1. orthorhombic ZrO2 in Pca2_1, Au_i: r2SCAN with HSE06 band edges (remark: a lower state may be missing; the carriers may be the host's own; the guest may have taken a host atom's site; a further charge may be stable) lowest stable charge state -1 e
2. bare (0001) face of ruthenium, reaction Hf(NMe2)4 → C8H23HfN4* + H* (by C-H scission; Hf(NMe2)4 = tetrakis(dimethylamido)hafnium) at a full inhibitor layer of pyridine (bound by pyridine → pyridine*; 2.5 per nm²), less one molecule per cell,, 1.57 nm² slab cell, gas phase at 10 Pa: transition-state theory on optB88-vdW//r2SCAN+rVV10 (remark: not checked against measurements; assumes that the H is carried off; other bonds change too; the inhibitors move aside, over an unknown barrier; with estimated vibrations) log10 of net reaction events per site per second at 150 °C, disregarding competing reactions 4.1, log10 of net reaction events per site per second at 250 °C, disregarding competing reactions 3.4, log10 of net reaction events per site per second at 350 °C, disregarding competing reactions 1.9
3. amorphous multicomponent oxide with In, Ga and Zn cations in a mole ratio of 4:2:3, O atom (bonded to 2 Ga and 2 Zn; to 1 In, 2 Ga and 1 Zn without the defect; 3.34 Å from the defect) at an O vacancy holding one H (charge -1; as H on metal; the missing O was bonded to 1 In, 1 Ga and 1 Zn; nearest metals Zn at 1.8 Å, In at 1.8 Å, In at 2.8 Å, In at 2.9 Å and Ga at 3.1 Å): DFT (r2SCAN) (remark: not checked against measurements; a learned potential made the glass; metals trap two of the electrons, and in HSE06 such forms are almost never as stable as charge +1; without the cell's charged background, about 0.2 eV higher per unit of positive charge; with the core hole its sign may differ) O 1s binding energy shift in the initial-state approximation, relative to the O mean in the pristine film -0.47 eV, defect-induced initial-state shift in the O 1s binding energy of the same atom -0.55 eV
4. gas-phase reaction Si(SiH3)Cl3 → SiCl3 + SiH3: a collision-limit estimate on PBE0-D3(BJ) (remark: not checked against measurements) log10 of the upper-bound first-order rate constant (s⁻¹) in the high-pressure limit at 200 °C -16.0, log10 of the upper-bound first-order rate constant (s⁻¹) in the high-pressure limit at 300 °C -10.0, log10 of the upper-bound first-order rate constant (s⁻¹) in the high-pressure limit at 400 °C -5.8
5. the gas-phase dissociative electron attachment e⁻ + TiCl2(NMe2)2 → TiCl(NMe2)2 + Cl⁻: PBE0-D3(BJ)//ωB97X-D3(BJ) (remark: not checked against measurements) thermochemical threshold at 0 K 0.95 eV
6. surface reaction MoOCl4* + Al* ⟶ MoOCl3* + AlCl* on the Mo(110) slab: rev-vdW-DF2 (remark: this method puts whole depositions too far uphill) energy of reaction with all species adsorbed separately -0.70 eV
7. S-MgCuAl2, relaxed using the r2SCAN functional, a the shortest axis and b the longest: hybrid DFT (HSE06) v_F (Fermi-surface average) 11.7 ×10⁵ m/s
8. wurtzite Ga0.75Sc0.25N with Y on 12.5% of the cation sites, stress-free, one quasi-random Ga30Sc12Y6N48 cell, single domain: DFT (r2SCAN) (remark: not checked against measurements) piezoelectric coefficient e33 2.12 C/m², piezoelectric coefficient e31 -0.60 C/m², piezoelectric coefficient e15 -0.24 C/m², effective piezoelectric stress coefficient e31,f of a clamped film -1.86 C/m²
9. TiN(111), with a full layer of O in the places of the next N, and H on one O in three, Hf atom (in C6H18HfN3; bonded to 3 N, and to O of the surface) of the adsorbed product of the step O-H* + Hf(NMe2)4 → O-Hf(NMe2)3* + HNMe2, coverage 1.08 per nm²: PBEsol ΔSCF on r2SCAN+rVV10 geometries (remark: not checked against measurements; an idealized termination; the product may have lower forms; the hole is probably overscreened in this small cell; less sure for a transition metal in a compound) core-level Hf 4f7/2 binding-energy shift (relative to Hf bonded to 4 N in gaseous Hf(NMe2)4, after adding the adsorbate-free surface's work function) -0.63 eV
10. a-InGaZnO4 cooled at a rate of 270 × 10¹² K/s, O atom (neighbours Ga at 1.80 Å (which has 3 O), Zn at 1.89 Å (4 O), In at 2.05 Å (6 O); 2.61 Å from the defect) at an O vacancy (charge +1; the missing O was bonded to 2 In and 1 Ga; nearest metals Ga at 1.8 Å, In at 2.0 Å, In at 2.5 Å, Ga at 3.5 Å and In at 3.5 Å): LAK on r2SCAN geometries (remark: not checked against measurements; a learned potential made the glass; this form is never the stable one in HSE06) ¹⁷O isotropic hyperfine coupling constant -61.2 MHz, ¹⁷O HFC tensor principal value of least magnitude -47.9 MHz, principal ¹⁷O hyperfine coupling constant of intermediate magnitude -48.3 MHz, largest-magnitude principal value of the ¹⁷O hyperfine tensor -87.4 MHz
11. a-Al2O3 slab with 7.2 surface OH per nm², reaction O-H* + MoO2Cl2 → O-MoO2Cl* + HCl at a full inhibitor layer of butylamine (bound by BuNH2 + OH* → C4H10N* + H2O; 3.6 per nm²), less one molecule per cell,, slab cell with a surface area of 1.11 nm²: rev-vdW-DF2//r2SCAN+rVV10 (remark: not checked against measurements; an unconfirmed saddle; one patch of a glass that a learned potential made; the slab has a lower form) TS energy relative to separated reactants -0.37 eV, E_TS − E_IS, with the adsorbed state as initial state (IS) 0.69 eV
12. hexagonal WC in P-6m2, random distribution of B on the C sublattice, C-site fraction 6%, overall site fraction 2.9/100: DFT-PBEsol density 15.7 g/cm3, volumetric strain with respect to the ideal crystal with an equal number of sites (error bar of at least 0.5 percentage points) 0.4 %
13. gas-phase dissociation GeMe2(CF3) → GeMe2 + CF3: ωB97M-V//ωB97X-D3(BJ) (remark: not checked against measurements; a structure keeps a stray imaginary mode) bond dissociation energy D_0 2.13 eV
14. Al2O3 on the In-terminated InAs(001) surface, mean line of the regular As atoms inside the InAs in a stack: r2SCAN ΔSCF on HSE06 geometries (remark: one small model of the interface) As 3d core-level shift vs. AsH3 gas (solid BE from the InAs VBM, gas BE from the vacuum level) -8.54 eV
15. cubic MgO in Fm-3m, Cl_i: hybrid DFT (HSE06) (remark: a lower state may be missing; the guest may have taken a host atom's site; a charge may not be stable; a further charge may be stable; this method missed its lab check) highest stable charge q 1 e
16. amorphous AlOF, reaction Al* + 3 F* + 2 HI(g) → Al vacancy + AlFI2(g) + 2 HF(g) at a top Al atom (originally bonded to 4 F and 2 O), in a rebuilt form of the surface, 1.39 nm² cell: rev-vdW-DF2//r2SCAN+rVV10 (remark: r2SCAN+rVV10 missed its lab check on which materials etch; one site of one small amorphous model) ΔE_overall per atom removed 5.36 eV